Calculated properties

substitutional N at the O site in low-density amorphous InGaZnO4 (ρ = 5.53 g/cm³)
functional: HSE06
remark: a learned potential made the glass; not checked against measurements, and a related check on crystals missed
standard deviation among sites of the thermodynamic charge transition level (+1/-1): 0.26 eV
width (standard deviation) of the distribution over sites of VBM-referenced (+1/-1) transition levels: 0.31 eV